Simulation summary

gaseous MoOF (name: fluorooxomolybdenum) was studied in binary-encounter-Bethe (BEB) theory on Hartree-Fock orbitals with an ωB97M-V threshold (remark: not checked against measurements; Hartree-Fock's electronic state may differ from DFT's), where its total ionisation cross section σ_ion for 10 eV electrons equals 0.150 Å², its total ionisation cross section σ_ion for 12 eV electrons equals 0.350 Å², its total ionisation cross section σ_ion for 15 eV electrons equals 0.809 Å², its total ionisation cross section σ_ion for 20 eV electrons equals 2.00 Å², its total ionisation cross section σ_ion for 30 eV electrons equals 3.94 Å² and its total ionisation cross section σ_ion for 50 eV electrons equals 5.67 Å².

gaseous BCl2(NHtBu) (name: (tert-butylamino)dichloroborane) was studied in binary-encounter-Bethe (BEB) theory on Hartree-Fock orbitals with an ωB97M-V threshold (remark: not checked against measurements), where its total ionisation cross section σ_ion for 10 eV electrons equals 0.0216 Å², its total ionisation cross section σ_ion for 12 eV electrons equals 0.277 Å², its total ionisation cross section σ_ion for 15 eV electrons equals 1.73 Å², its total ionisation cross section σ_ion for 20 eV electrons equals 6.09 Å², its total ionisation cross section σ_ion for 30 eV electrons equals 12.7 Å² and its total ionisation cross section σ_ion for 50 eV electrons equals 18.4 Å².

gaseous ReCl3 (name: rhenium trichloride) was studied in binary-encounter-Bethe (BEB) theory on Hartree-Fock orbitals with an ωB97M-V threshold (remark: not checked against measurements; Hartree-Fock's electronic state may differ from DFT's), where its total ionisation cross section σ_ion for 10 eV electrons equals 0.0742 Å², its total ionisation cross section σ_ion for 12 eV electrons equals 0.251 Å², its total ionisation cross section σ_ion for 15 eV electrons equals 1.50 Å², its total ionisation cross section σ_ion for 20 eV electrons equals 4.85 Å², its total ionisation cross section σ_ion for 30 eV electrons equals 9.24 Å² and its total ionisation cross section σ_ion for 50 eV electrons equals 12.8 Å².

gaseous WBr3 (name: tungsten tribromide) was studied in binary-encounter-Bethe (BEB) theory on Hartree-Fock orbitals with an ωB97M-V threshold (remark: not checked against measurements; Hartree-Fock's electronic state may differ from DFT's), where its total ionisation cross section σ_ion for 10 eV electrons equals 0.340 Å², its total ionisation cross section σ_ion for 12 eV electrons equals 0.805 Å², its total ionisation cross section σ_ion for 15 eV electrons equals 3.25 Å², its total ionisation cross section σ_ion for 20 eV electrons equals 7.58 Å², its total ionisation cross section σ_ion for 30 eV electrons equals 12.5 Å² and its total ionisation cross section σ_ion for 50 eV electrons equals 15.9 Å².

Within binary-encounter-Bethe (BEB) theory on Hartree-Fock orbitals with an ωB97M-V threshold, gaseous Ru(EtCp)Me(CO)2 (name: dicarbonyl(ethylcyclopentadienyl)(methyl)ruthenium) (remark: not checked against measurements; Hartree-Fock's electronic state may differ from DFT's) is found to have a total ionisation cross section σ_ion for 10 eV electrons of 0.482 Å², a total ionisation cross section σ_ion for 12 eV electrons of 1.47 Å², a total ionisation cross section σ_ion for 15 eV electrons of 3.63 Å², a total ionisation cross section σ_ion for 20 eV electrons of 8.97 Å², a total ionisation cross section σ_ion for 30 eV electrons of 17.9 Å² and a total ionisation cross section σ_ion for 50 eV electrons of 25.9 Å².

gaseous MoBr(CO) (name: bromo(carbonyl)molybdenum) was studied in binary-encounter-Bethe (BEB) theory on Hartree-Fock orbitals with an ωB97M-V threshold (remark: not checked against measurements; Hartree-Fock's electronic state may differ from DFT's), where its total ionisation cross section σ_ion for 10 eV electrons equals 0.287 Å², its total ionisation cross section σ_ion for 12 eV electrons equals 1.21 Å², its total ionisation cross section σ_ion for 15 eV electrons equals 3.19 Å², its total ionisation cross section σ_ion for 20 eV electrons equals 5.76 Å², its total ionisation cross section σ_ion for 30 eV electrons equals 9.11 Å² and its total ionisation cross section σ_ion for 50 eV electrons equals 11.5 Å².

gaseous GaMe2(OEt) (name: ethoxodimethylgallium) was studied in binary-encounter-Bethe (BEB) theory on Hartree-Fock orbitals with an ωB97M-V threshold (remark: not checked against measurements), where its total ionisation cross section σ_ion for 10 eV electrons equals 0.0516 Å², its total ionisation cross section σ_ion for 12 eV electrons equals 0.417 Å², its total ionisation cross section σ_ion for 15 eV electrons equals 1.49 Å², its total ionisation cross section σ_ion for 20 eV electrons equals 4.92 Å², its total ionisation cross section σ_ion for 30 eV electrons equals 9.96 Å² and its total ionisation cross section σ_ion for 50 eV electrons equals 14.4 Å².

Within binary-encounter-Bethe (BEB) theory on Hartree-Fock orbitals with an ωB97M-V threshold, gaseous CH2OH (name: hydroxymethyl radical) (remark: not checked against measurements) is found to have a total ionisation cross section σ_ion for 10 eV electrons of 0.179 Å², a total ionisation cross section σ_ion for 12 eV electrons of 0.351 Å², a total ionisation cross section σ_ion for 15 eV electrons of 0.616 Å², a total ionisation cross section σ_ion for 20 eV electrons of 1.35 Å², a total ionisation cross section σ_ion for 30 eV electrons of 2.73 Å² and a total ionisation cross section σ_ion for 50 eV electrons of 4.04 Å².

Within binary-encounter-Bethe (BEB) theory on Hartree-Fock orbitals with an ωB97M-V threshold, gaseous Sn(O2CH)2 (name: bis(formato)tin) (remark: not checked against measurements) is found to have a total ionisation cross section σ_ion for 10 eV electrons of 0.0380 Å², a total ionisation cross section σ_ion for 12 eV electrons of 0.355 Å², a total ionisation cross section σ_ion for 15 eV electrons of 1.16 Å², a total ionisation cross section σ_ion for 20 eV electrons of 3.15 Å², a total ionisation cross section σ_ion for 30 eV electrons of 6.88 Å² and a total ionisation cross section σ_ion for 50 eV electrons of 10.4 Å².

gaseous InH2I (name: dihydridoiodoindium) was studied in binary-encounter-Bethe (BEB) theory on Hartree-Fock orbitals with an ωB97M-V threshold (remark: not checked against measurements), where its total ionisation cross section σ_ion for 10 eV electrons equals 0.151 Å², its total ionisation cross section σ_ion for 12 eV electrons equals 1.17 Å², its total ionisation cross section σ_ion for 15 eV electrons equals 3.08 Å², its total ionisation cross section σ_ion for 20 eV electrons equals 5.64 Å², its total ionisation cross section σ_ion for 30 eV electrons equals 8.37 Å² and its total ionisation cross section σ_ion for 50 eV electrons equals 10.1 Å².

Within binary-encounter-Bethe (BEB) theory on Hartree-Fock orbitals with an ωB97M-V threshold, gaseous AlMe2(nBu) (name: butyldimethylaluminium) (remark: not checked against measurements) is found to have a total ionisation cross section σ_ion for 10 eV electrons of 0.169 Å², a total ionisation cross section σ_ion for 12 eV electrons of 0.728 Å², a total ionisation cross section σ_ion for 15 eV electrons of 2.46 Å², a total ionisation cross section σ_ion for 20 eV electrons of 7.10 Å², a total ionisation cross section σ_ion for 30 eV electrons of 13.7 Å² and a total ionisation cross section σ_ion for 50 eV electrons of 18.9 Å².

gaseous ZnCl(hmds) (name: (bis(trimethylsilyl)amido)chlorozinc) was studied in binary-encounter-Bethe (BEB) theory on Hartree-Fock orbitals with an ωB97M-V threshold (remark: not checked against measurements), where its total ionisation cross section σ_ion for 10 eV electrons equals 0.191 Å², its total ionisation cross section σ_ion for 12 eV electrons equals 0.626 Å², its total ionisation cross section σ_ion for 15 eV electrons equals 3.08 Å², its total ionisation cross section σ_ion for 20 eV electrons equals 10.1 Å², its total ionisation cross section σ_ion for 30 eV electrons equals 20.1 Å² and its total ionisation cross section σ_ion for 50 eV electrons equals 28.4 Å².

Within binary-encounter-Bethe (BEB) theory on Hartree-Fock orbitals with an ωB97M-V threshold, gaseous In(OEt) (name: ethoxoindium) (remark: not checked against measurements) is found to have a total ionisation cross section σ_ion for 10 eV electrons of 0.298 Å², a total ionisation cross section σ_ion for 12 eV electrons of 0.885 Å², a total ionisation cross section σ_ion for 15 eV electrons of 2.01 Å², a total ionisation cross section σ_ion for 20 eV electrons of 4.25 Å², a total ionisation cross section σ_ion for 30 eV electrons of 7.45 Å² and a total ionisation cross section σ_ion for 50 eV electrons of 10.4 Å².

Within binary-encounter-Bethe (BEB) theory on Hartree-Fock orbitals with an ωB97M-V threshold, gaseous GeCl3(Me-amd) (name: trichloro(N,N'-dimethylacetamidinato)germane) (remark: not checked against measurements) is found to have a total ionisation cross section σ_ion for 10 eV electrons of 0.173 Å², a total ionisation cross section σ_ion for 12 eV electrons of 0.589 Å², a total ionisation cross section σ_ion for 15 eV electrons of 3.04 Å², a total ionisation cross section σ_ion for 20 eV electrons of 8.45 Å², a total ionisation cross section σ_ion for 30 eV electrons of 16.6 Å² and a total ionisation cross section σ_ion for 50 eV electrons of 23.7 Å².

Within binary-encounter-Bethe (BEB) theory on Hartree-Fock orbitals with an ωB97M-V threshold, gaseous GeH3I (name: iodogermane) (remark: not checked against measurements) is found to have a total ionisation cross section σ_ion for 10 eV electrons of 0.232 Å², a total ionisation cross section σ_ion for 12 eV electrons of 1.18 Å², a total ionisation cross section σ_ion for 15 eV electrons of 3.00 Å², a total ionisation cross section σ_ion for 20 eV electrons of 5.65 Å², a total ionisation cross section σ_ion for 30 eV electrons of 8.67 Å² and a total ionisation cross section σ_ion for 50 eV electrons of 10.3 Å².

Within binary-encounter-Bethe (BEB) theory on Hartree-Fock orbitals with an ωB97M-V threshold, gaseous AsMe2(NCO) (name: (isocyanato)dimethylarsine) (remark: not checked against measurements) is found to have a total ionisation cross section σ_ion for 10 eV electrons of 0.159 Å², a total ionisation cross section σ_ion for 12 eV electrons of 0.595 Å², a total ionisation cross section σ_ion for 15 eV electrons of 1.60 Å², a total ionisation cross section σ_ion for 20 eV electrons of 4.21 Å², a total ionisation cross section σ_ion for 30 eV electrons of 8.48 Å² and a total ionisation cross section σ_ion for 50 eV electrons of 12.2 Å².